Simulation summary

Within optB88-vdW//rev-vdW-DF2, the reaction Ru(EtCp)2(g) + 37/2 O2(g) → Ru(s) + 14 CO2(g) + 9 H2O(g) (remark: this method missed its lab check, putting depositions too far uphill) is found to have a reaction energy (electronic) of -76.15 eV, a reaction free energy at 200 °C with each gas at 1 bar of -77.80 eV, a reaction free energy at 300 °C with each gas at 1 bar of -78.24 eV and a reaction free energy at 400 °C with each gas at 1 bar of -78.68 eV.
the polar Pca2₁ phase of ZrO2 with 6.25 cat.% Sr and compensating vacancies on 3.12% of O sites (biaxially strained (-2%) (111) film, one Zr30Sr2O62 special quasi-random supercell, monodomain state, direction 1 the long axis and direction 3 the polar axis, with P measured from fluorite) was studied in DFT-LDA (remark: not checked against measurements; the polar phase is strongly distorted; functionals disagree widely), where its effective d33 of a film clamped by its substrate, along the film normal equals -2.23 pm/V.
Within r2SCAN meta-GGA, the 180° domain boundary on (21-30) in wurtzite SiC (IDB* structure, kink-kink separation 2.5 cells, kink-mediated wall motion using the existing kinks, ε_biax = -2% (⊥ polar axis)) (remark: not checked against measurements) is found to have a domain wall formation energy per unit area of 574.6 mJ/m², an energy barrier for domain-wall motion by one step, per unit area of 424.6 mJ/m² and a change in polarization across the domain wall of 399.5 μC/cm2.
Within r2SCAN meta-GGA, the N_O defect in amorphous InGaZnO4 with a low mass density of 5.53 g cm⁻³ (threefold O site in the pristine host, with Zn at 1.96 Å and In at 2.05 and 2.07 Å) (remark: a learned potential made the glass; not checked against measurements, and a related check on crystals missed; one site in one model; includes a lasting rearrangement of the glass) is found to have a charge-state transition level (+/−) referenced to the VBM of 0.38 eV.
Within r2SCAN-D4//PBE0-D3(BJ), the gas-phase reaction [Hf(OiPr)4]2 → 2 Hf(OiPr)4 (remark: not checked against measurements) is found to have a dissociation enthalpy (T = 298 K) of 151.9 kJ mol⁻¹.
Within DD-r2SCAN, Ca on Hf's site in monoclinic HfO2 [P21/c] (net spin 1 μB at charge -1 and 0 μB at charge -2) (remark: one charge is never the lowest (negative U)) is found to have a generalised configuration coordinate offset ΔQ between the -1 and -2 charge states of 3.17 amu^½ Å and a maximum atomic displacement between charge states -1 and -2 of 0.17 Å.
Within HSE06 hybrid DFT, a Gd dopant on an In site in ordered In0.125Al0.875N [No. 8] (ordered phase of the alloy) is found to have a nearest-neighbour distance dNN of Gd (neighbour: N), charge +1 of 2.15 Å, an off-center displacement of Gd (charge state +1) of 0.15 Å, a nearest-neighbour distance dNN of Gd (neighbour: N), charge 0 of 2.17 Å and an off-center displacement of Gd (charge state 0) of 0.03 Å.
One impact of a neutral 25 eV Ar atom on (100)-oriented Si slab with a 2×1 reconstruction and every dimer atom singly terminated by Br (incident along the normal, aimed at a point 0.1 Å from the highest Si atom, on a line that passes 0.77 Å from Br 2.1 Å above the top and 0.10 Å from Si at the top, slab at 0 K) was studied in r2SCAN+rVV10 on r2SCAN geometries (remark: not checked against measurements; one trajectory, not a mean), where its E_final − E_initial (relaxed slab + outgoing species at rest vs. untouched slab + free projectile) equals 3.79 eV.
Within r2SCAN+rVV10, the polar Pca2₁ phase of Hf0.5Zr0.5O2 with 3.12 cat.% Mg and compensating vacancies on 1.56% of O sites (+2% biaxially strained (111) film, disorder represented by a single Zr16Hf15MgO63 SQS, concerted polarization flip via Pbcm as the oxygens pass between cations from one side of their plane to the other) is found to have a mean displacement of the anion sublattice relative to the cation sublattice of 0.756 Å and an effective charge per anion over the polarization reversal path of -2.01 e.
Within transition-state theory on rev-vdW-DF2//r2SCAN+rVV10 (no better than guessing on published processes), the initial uptake of MoCl5 after the inhibitor isopropanol (100 Pa; a full layer wherever it stays) on bare W(110) vs. amorphous Si3N4, NH2 and NH densities 4.3 and 4.3 nm⁻² (under 10 Pa of precursor) (remark: this method missed its lab check on sticking probabilities; first steps on ideal surfaces, not a film's selectivity; one patch of a glass that a learned potential made; the slab has a lower form; this approach missed its lab check on selectivity; uptake on Si3N4 is rough; uptake on W(110) is rough) is found to have a log10 of the uptake rate ratio of W(110) to Si3N4 at 250 °C of 0.0 and a log10 of the uptake rate ratio of W(110) to Si3N4 at 400 °C of 0.5.
Within ωB97X-D3(BJ), the gas-phase silylation SiHCl3 + SiH4 → SiH3SiCl3 + H2 is found to have a reaction entropy ΔSr (298 K, 1 bar) of -15.8 J/(mol K) and a change in zero-point energy on reaction of -12.3 kJ mol⁻¹.
Within rev-vdW-DF2, CH3NH adsorbed on Ni-terminated δ-Ni2Si(100) (axes b < a < c) (remark: this method missed its lab check) is found to have an E_f [CH4(g)/NH3(g)/H2(g) reference] of 0.06 eV.
C on Si's site next to interstitial H in α-quartz SiO2 [P3221] (charge 0, spin 1/2, about C1 symmetry, nucleus: Si with 4 O at 1.61 to 1.65 Å, 2.66 Å from the atom with the most spin) was studied in PBEsol on HSE06 geometries (remark: this charge is never the stable one; the isotropic part lacks core polarization), where its isotropic HFCC of ²⁹Si equals -12.0 MHz and its A_dip(²⁹Si) (A∥ = A_iso + 2A_dip) equals -1.85 MHz.
the gas-phase dissociative electron attachment e⁻ + ZnH(tBu) → ZnH + tBu⁻ was studied in B2GP-PLYP-D3(BJ)//ωB97X-D3(BJ) (remark: not checked against measurements), where its Eth (thermochemical, 0 K) equals 2.67 eV.
HF-mediated Ti–O bond scission in the TiO2 model cluster Ti(OH)3-OTi(OH)3 in water (1 M etchant, 3 more waters treated explicitly, bond from the metal to the incoming group forms first) was studied in PBE0-D3(BJ)/SMD//B3LYP-D4 (remark: this method missed its lab check; the metal has fewer neighbors than in many solids, so may react far more easily than its film; the metal may hold too few waters; ωB97M-V's barriers on metals are below measured ones; forms with a further bridge, which can be much lower, were left out), where its Gibbs energy of activation at 25 °C taken as the largest increase from the reactants or any preceding minimum equals 42.7 kJ mol⁻¹ and its lg(k/s⁻¹) per bond from Eyring theory at 25 °C and c(etchant) = 1 mol/L equals 5.3.
A F dopant on a N site in wurtzite gallium nitride (charge +1, spin 1/2, about Cs symmetry, nucleus: N with 4 Ga at 1.91 to 1.97 Å, 3.77 Å from the atom with the most spin, mean of 2 alike) was studied in DD-PBE0 on HSE06 geometries (remark: this charge is never the stable one), where its a_iso(¹⁴N) equals 7.10 MHz, its b(¹⁴N) in A∥ = a + 2b equals 0.74 MHz, its quadrupolar coupling constant CQ for nitrogen-14 equals 0.44 MHz and its site spin magnetisation (Voronoi-cell integration) equals 0.017 electrons.
Within r2SCAN-D4//ωB97X-D3(BJ), the gas-phase dissociative electron attachment e⁻ + Ga(OMe)3 → Ga(OMe)2⁻ + OCH3 (remark: not checked against measurements) is found to have an Eth (thermochemical, 0 K) of 1.31 eV.
Within detailed balance with unit sticking on RPBE//rev-vdW-DF2, cyclo[CH2CH2CH2CHCH] adsorbed on N-terminated ε-TaN(10-11) (remark: the same calculation in rev-vdW-DF2 missed its lab check on binding energies) is found to have a log10 k_des (s⁻¹) at 200 °C of 11.0, a log10 k_des (s⁻¹) at 300 °C of 12.2 and a log10 k_des (s⁻¹) at 400 °C of 13.1.
gaseous MgCl(NHMe) (name: chloro(methylamido)magnesium) was studied in ωB97M-V//ωB97X-D3(BJ), where its N 2p character of the vertically ionized orbital equals 85 %, its H 1s character of the vertically ionized orbital equals 10 % and its √⟨r²⟩ of the orbital emptied upon vertical ionization equals 1.4 Å.
Cu_2 cluster on monolayer WSe2 (adsorbed without reacting with the surface) was studied in rev-vdW-DF2 (remark: the same calculation in r2SCAN+rVV10 missed its lab check), where its energy of the heaped or upright form less the flat-lying form equals -0.19 eV.
Within DD-RSH-CAM, interstitial Cl in anatase TiO2 [I41/amd] (remark: a lower state may be missing; a charge may not be stable; this method missed its lab check on levels) is found to have a zero-phonon line for hole capture in charge state -1 of 3.09 eV, a lattice reorganization energy λ (h⁺ capture, initial q = -1) of 1.58 eV, a mean phonon energy ħω for hole capture at q = -1 of 55 meV, a HR factor S, lower limit (h⁺ capture, charge state -1) of 28.5, a classical barrier ΔEb for non-radiative hole capture in the -1 charge state of 0.36 eV and an Eem (radiative h⁺ capture, initial charge -1) of 1.51 eV.
An O atom (bonded to 3 In; 3.06 Å from the defect) at an O vacancy holding one H (charge +1; as H on metal; the missing O was bonded to 2 In, 1 Ga and 1 Zn; nearest metals In at 2.1 Å, Zn at 2.2 Å, In at 2.2 Å, Ga at 2.4 Å and In at 3.6 Å) in amorphous indium gallium zinc oxide with an atomic ratio of In:Ga:Zn = 10:1:1 was studied in r2SCAN meta-GGA (remark: such values missed their lab check; a learned potential made the glass), where its ¹⁷O quadrupole coupling constant (C_Q) equals 4.06 MHz and its η (EFG) equals 0.61.
gaseous Se(tBu)Cl (name: (tert-butyl)chloroselenium) was studied in ωB97M-V//ωB97X-D3(BJ) (remark: not checked against measurements), where its vertical ionization potential equals 8.51 eV, its adiabatic ionization energy (AIE) equals 8.38 eV, its adiabatic electron affinity EA_ad equals 1.45 eV and its vertical electron detachment energy of the anion equals 2.99 eV.
Within RPBE on r2SCAN geometries, one impact of a neutral 14.3 eV Xe atom on clean Pt(111) surface (target at 0 K, bombarded at 45° to the normal, line of incidence 0.88 and 1.29 Å from two Pt atoms in the top surface plane, when the incident particle experiences the largest force) (remark: not checked against measurements; one trajectory, not a mean) is found to have a potential energy referenced to the undisturbed surface and a distant projectile of 7.86 eV.
Within LAK on r2SCAN geometries, an O atom (bonded to 4 In at 2.14 to 2.28 Å) in amorphous In-Ga oxide (In:Ga = 3:1) (defect-free, quenched sample 3) (remark: such values missed their lab check; a learned potential made the glass; the sign means little, as η is near 1) is found to have a ¹⁷O quadrupole coupling constant (C_Q) of 1.45 MHz.
Within B3LYP-D4/C-PCM, the aqueous cleavage of the Si-Si bond of SiH2(OH)-Si(SiH3)2GeH3 (a cluster model of SiGe) by water (3 further explicit waters, in pure water, direct path with no adduct) (remark: this method missed its lab check) is found to have a ΔG at 25 °C from the lower to the upper of the two points defining the ωB97M-V barrier of 93.9 kJ mol⁻¹.
A Ti dopant on an Al site in CuAu-ordered Ga0.5Al0.5As (ordered phase of the alloy) was studied in HSE06 hybrid DFT (remark: this method missed its lab check), where its highest stable defect charge state equals 1 e and its lowest stable charge state equals -1 e.
Within r2SCAN+rVV10, OH-bearing a-Al2O3 + 1.8 HF(ads)/nm² in a rearranged geometry (surface unit cell of 1.11 nm²) (remark: a rebuilt layer, which a real surface needn't reach; one patch of a glass that a learned potential made) is found to have a mean QTAIM (Bader) atomic charge of added H bonded to 1 O of 0.61 e and a d_H-O (avg.), added H bound to 1 O of 0.966 Å.
Within rev-vdW-DF2//r2SCAN+rVV10, the reaction O-H* + MoO2Cl2 → O-MoO2Cl* + HCl at a full inhibitor layer of (dimethylamino)trimethylsilane (bound by SiMe3(NMe2) + H* → SiC3H9* + C2H7N; 3.0 per nm²) on monoclinic ZrO2(-111), hydroxylated (4.5 bridging OH per nm²) (1.33 nm² surface unit cell) (remark: not checked against measurements) is found to have a ΔEr for non-interacting reactants going to non-interacting products of 0.59 eV.
Within scalar-relativistic r2SCAN, a free pair of neutral strontium and gold atoms (for the lowest state found, signed by the polarity of the gold end) is found to have a net electric dipole at a pair distance of 0.8 Å of -5.33 D, a net electric dipole at a pair distance of 0.9 Å of -4.97 D, a net electric dipole at a pair distance of 1 Å of -5.19 D, a net electric dipole at a pair distance of 1.1 Å of -5.59 D, a net electric dipole at a pair distance of 1.2 Å of -6.02 D and a net electric dipole at a pair distance of 1.3 Å of -6.40 D.
Within LC-ωPBE-D3(BJ)/SMD//B3LYP-D4, the aqueous cleavage of the Si-H bond of SiH(SiH3)2-H (a cluster model of silicon) by OH⁻ with N(CH3)4⁺ (microsolvated by 3 additional H2O, c(preassociated etchant) = 1 mol/L, associative path) (remark: this method missed its lab check; rough, as its top isn't a saddle) is found to have a Gibbs energy of activation at 25 °C taken as the largest increase from the reactants or any preceding minimum of 71.9 kJ mol⁻¹ and a log10(k_Eyring/s⁻¹) per bond at 25 °C with 1 mol/L pre-associated etchant of 0.2.
Within DD-PBE0, a-In-Ga-Zn-O (In:Ga:Zn = 1:4:1) containing an H_i defect (simulation cell of 174 atoms, sample ID 5) (remark: a learned potential made the glass; the activation energy is too high, to judge by measurements) is found to have a long-range migration barrier from the lowest-energy site, charge state +1 of 1.57 eV.